Computed values

Formula	Space group	System	Functional	Remark	Result
Mn2ZnGa	Fm-3m	(110) surface, 4.1 Å film	PBEsol	-	density of states within about 0.2 eV of the Fermi level 1.033 states/eV per atom; largest spin moment on one atom 3.040 μB
La4Sc	-	film with its surfaces parallel to the (110) planes, approximately 8 Å thick, {100} in cubic notation, with lutetium replacing the outermost lanthanum	WC	-	density of states within about 0.2 eV of the Fermi level 2.356 states/eV per atom
HfTiMoNi	P4mm	(110) surface, 11.2 Å film	vdW-DF-C09	-	density of states within about 0.2 eV of the Fermi level 1.115 states/eV per atom
MgCu2In	Fm-3m	-	MS-PBEl	-	density of states within about 0.2 eV of the Fermi level 0.213 states/eV per atom; mean Fermi velocity 12.67 10⁵ m/s
(001) BaIrIn2 surface	Cmcm	4.0 Å thick	WC	-	density of states within about 0.2 eV of the Fermi level 0.918 states/eV per atom
CsRh2As2	I4/mmm	(101) surface, 3.8 Å film	TM	doubtful	density of states within about 0.2 eV of the Fermi level 1.022 states/eV per atom
(001) ZrPdIn2 surface	Cmcm	13.9 Å thick	PBEsol	-	density of states within about 0.2 eV of the Fermi level 0.617 states/eV per atom
(100) Fe2Sn13 surface	P-1	13.6 Å thick	r2SCAN	-	density of states within about 0.2 eV of the Fermi level 0.427 states/eV per atom
Nb2NiGe2	C2/m	(100) surface, 17.1 Å film	r2SCAN+rVV10	-	density of states within about 0.2 eV of the Fermi level 0.434 states/eV per atom
ordered LaAs0.5Sb0.5	-	film with its surfaces parallel to the (110) planes, t_film ≈ 9 Å, surface ∥ parent {100}_cubic	PBEsol	-	density of states within about 0.2 eV of the Fermi level 0.076 states/eV per atom
(10-11) Cu3Al2 surface	R-3m	7.0 Å thick	AM05	doubtful	density of states within about 0.2 eV of the Fermi level 0.336 states/eV per atom
(11-20) LaNiCuGa surface	R3m	6.3 Å thick	MS-B86bl	-	density of states within about 0.2 eV of the Fermi level 0.780 states/eV per atom
(10-10) Pd5Zn surface	P-62m	12.3 Å thick	HSE06	-	density of states within about 0.2 eV of the Fermi level 0.855 states/eV per atom
(110) MnRhPtAl surface	F-43m	8.6 Å thick	PBEsol	-	density of states within about 0.2 eV of the Fermi level 0.458 states/eV per atom; spin polarisation near the Fermi level 1.12 %; largest spin moment on one atom 3.800 μB
(10-10) Mg6PtAg2 surface	P-3m1	8.1 Å thick	MS-PBEl	doubtful: the cells may differ in a second way, such as a distortion that only some of them made, so their differences needn't come from the stated change	density of states within about 0.2 eV of the Fermi level 0.434 states/eV per atom
(001) MgYGe surface	I4/mmm	22.7 Å thick	HSEsol	-	density of states within about 0.2 eV of the Fermi level 0.247 states/eV per atom
(100) Ir3RhAl4 surface	I4/mmm	10.6 Å thick	PBEsol	doubtful	density of states within about 0.2 eV of the Fermi level 0.328 states/eV per atom
MgLa2NbO6	R-3	-	PBEsol	-	density of states within about 0.2 eV of the Fermi level 0.485 states/eV per atom; shear modulus (Hill average) 50.00 GPa; Young's modulus (Hill average) 135.7 GPa; elastic constant C11 268.9 GPa; elastic constant C12 132.9 GPa; elastic constant C13 98.60 GPa
NbMo4	Fmmm	-	r2SCAN+SOC	-	density of states within about 0.2 eV of the Fermi level 0.520 states/eV per atom
(10-10) Sc3IrGa2Al3 surface	P-62m	17.2 Å thick	HSE06	-	density of states within about 0.2 eV of the Fermi level 0.335 states/eV per atom
(100) Fe3Pt2Ni surface	C2/m	12.8 Å thick	PBEsol	-	density of states within about 0.2 eV of the Fermi level 0.807 states/eV per atom; spin polarisation near the Fermi level -53.54 %; largest spin moment on one atom 2.878 μB
ScZrSnC	P63mc	-	r2SCAN	-	density of states within about 0.2 eV of the Fermi level 0.251 states/eV per atom
(010) CuFe2S3 surface	Pnma	9.6 Å thick	r2SCAN	-	density of states within about 0.2 eV of the Fermi level 0.412 states/eV per atom
W2N3	P63/mmc	sheet, 1 layer	optB88-vdW	-	density of states within about 0.2 eV of the Fermi level 0.404 states/eV per atom